Calculated properties

When Fm-3m Pt(111) on P63/mmc AgCoO2(0001) is calculated with r2SCAN+rVV10, the shortest interfacial contact distance is 2.69 Å and the interface dipole is 1.81 eV.

We ran r2SCAN+rVV10 on rhombohedral MgB<sub>9</sub>N (0001) covered by fcc Cu (111) and found that its shortest interfacial contact distance is 2.09 Å and its interface dipole is 0.305 eV.

When SiO<sub>2</sub> (100) [P4<sub>1</sub>2<sub>1</sub>2] covered by tetragonal BaTe<sub>2</sub> (112) is calculated with r2SCAN+rVV10, the shortest interfacial contact distance is 2.51 Å.

We ran r2SCAN+rVV10 on Pm-3m LaZn(100) on C2/c NdNbO4(110) and found that its shortest interfacial contact distance is 2.44 Å and its interface dipole is 1.64 eV.

When trigonal GeO<sub>2</sub> (10-10) covered by HfO<sub>2</sub> (011) [Pbca] is calculated with r2SCAN+rVV10, the shortest interfacial contact distance is 1.75 Å and the interface dipole is -2.88 eV.

We ran r2SCAN+rVV10 on Fm-3m Au(100) on I4/mmm SnF4(001) and found that its shortest interfacial contact distance is 3.10 Å and its interface dipole is -1.84 eV.

We ran r2SCAN+rVV10 on orthorhombic AlGaN<sub>2</sub> (010) [wurtzite (10-10)] covered by orthorhombic HfSi<sub>2</sub> (010) and found that its shortest interfacial contact distance is 1.84 Å and its interface dipole is 1.66 eV.

We ran r2SCAN+rVV10 on P4/mmm Ba2Nb5O9(001) on Fm-3m Rb2O(111) and found that its shortest interfacial contact distance is 1.87 Å and its interface dipole is 2.47 eV.

We ran r2SCAN+rVV10 on cubic Si (100) covered by cubic BaMoO<sub>3</sub> (100) and found that its shortest interfacial contact distance is 2.44 Å and its interface dipole is -2.51 eV.

We ran r2SCAN+rVV10 on tetragonal BaTe<sub>3</sub> (100) covered by rhombohedral MoB<sub>2</sub> (10-14) and found that its shortest interfacial contact distance is 2.29 Å and its interface dipole is -0.423 eV.

When orthorhombic Ta<sub>3</sub>I<sub>7</sub> (001) covered by rhombohedral LiPb (10-11) is calculated with r2SCAN+rVV10, the shortest interfacial contact distance is 2.79 Å and the interface dipole is -1.93 eV.

When trigonal AgScSe<sub>2</sub> (0001) covered by cubic TiRu (111), lattice match 2 is calculated with r2SCAN+rVV10, the shortest interfacial contact distance is 2.59 Å and the interface dipole is 1.20 eV.

We ran r2SCAN+rVV10 on tetragonal Li<sub>2</sub>CN<sub>2</sub> (100) covered by orthorhombic SrSn (010), lattice match 2 and found that its shortest interfacial contact distance is 2.67 Å and its interface dipole is -0.225 eV.

When chalcopyrite CaGeN<sub>2</sub> (001) covered by orthorhombic CuTe (001) is calculated with r2SCAN+rVV10, the shortest interfacial contact distance is 2.05 Å and the interface dipole is 0.951 eV.

We ran r2SCAN+rVV10 on cubic PtP<sub>2</sub> (100) covered by cubic ScSb (100) and found that its shortest interfacial contact distance is 2.57 Å and its interface dipole is -1.11 eV.

We ran r2SCAN+rVV10 on P42/nmc HfO2(100) on I-4 Cu2ZnSnS4(100) and found that its shortest interfacial contact distance is 1.69 Å.

We ran r2SCAN+rVV10 on rhombohedral RbSmO<sub>2</sub> (10-14) covered by 3C-Ag (111), lattice match 2 and found that its shortest interfacial contact distance is 2.37 Å and its interface dipole is 2.25 eV.

We ran r2SCAN+rVV10 on PbFCl-type NdSF (001) covered by face-centered cubic Au (100) and found that its shortest interfacial contact distance is 2.50 Å and its interface dipole is 0.163 eV.

We ran r2SCAN+rVV10 on orthorhombic YCuS<sub>2</sub> (101) covered by CuAu-I-type MnPt (110) and found that its shortest interfacial contact distance is 2.37 Å and its interface dipole is 0.0690 eV.

When tetragonal AgInS<sub>2</sub> (110) covered by face-centered cubic Au (110) is calculated with r2SCAN+rVV10, the shortest interfacial contact distance is 2.38 Å and the interface dipole is -0.381 eV.

We ran r2SCAN+rVV10 on rhombohedral Ba<sub>3</sub>Nb<sub>2</sub>O<sub>8</sub> (01-12) covered by cubic Ca (100), lattice match 2 and found that its shortest interfacial contact distance is 2.22 Å and its interface dipole is 1.74 eV.

When orthorhombic GeSe (100) covered by face-centered cubic Al (110), lattice match 2 is calculated with r2SCAN+rVV10, the shortest interfacial contact distance is 2.55 Å and the interface dipole is -0.377 eV.

When tetragonal LaOCl (001) covered by rhombohedral Ni<sub>3</sub>Se<sub>2</sub> (10-11) is calculated with r2SCAN+rVV10, the shortest interfacial contact distance is 2.40 Å and the interface dipole is 0.371 eV.

We ran r2SCAN+rVV10 on orthorhombic GeSe (100) covered by cubic LaSn<sub>3</sub> (100) and found that its shortest interfacial contact distance is 3.01 Å and its interface dipole is -0.582 eV.

We ran r2SCAN+rVV10 on orthorhombic YCuS<sub>2</sub> (101) covered by face-centered cubic Au (110), lattice match 4 and found that its shortest interfacial contact distance is 2.59 Å and its interface dipole is 0.194 eV.

We ran r2SCAN+rVV10 on tetragonal BaWO<sub>4</sub> (001) covered by tetragonal FePt (001) and found that its shortest interfacial contact distance is 1.93 Å and its interface dipole is 1.35 eV.

When PbFCl-type LaSF (101) covered by cubic Co<sub>2</sub>MnGa (100), lattice match 2 is calculated with r2SCAN+rVV10, the shortest interfacial contact distance is 2.16 Å and the interface dipole is 0.0994 eV.

When orthorhombic PdP<sub>2</sub>O<sub>6</sub> (010) covered by tetragonal Ta<sub>2</sub>Si (101), lattice match 2 is calculated with r2SCAN+rVV10, the shortest interfacial contact distance is 2.01 Å.

We ran r2SCAN+rVV10 on orthorhombic Ba<sub>2</sub>ZnAs<sub>2</sub> (010) covered by cubic LaPd<sub>3</sub> (100) and found that its shortest interfacial contact distance is 2.44 Å and its interface dipole is 2.32 eV.

When triclinic Te<sub>3</sub>SeO<sub>8</sub> (001) covered by face-centered cubic Al (110) is calculated with r2SCAN+rVV10, the shortest interfacial contact distance is 1.78 Å and the interface dipole is 0.687 eV.

We ran r2SCAN+rVV10 on cubic CsPbCl<sub>3</sub> (100) covered by TiSi<sub>2</sub> (010) [Cmcm] and found that its shortest interfacial contact distance is 2.41 Å and its interface dipole is -0.199 eV.

We ran r2SCAN+rVV10 on trigonal AlPO<sub>4</sub> (0001) covered by β-TeO<sub>3</sub> (0001) and found that its shortest interfacial contact distance is 1.77 Å and its interface dipole is -1.84 eV.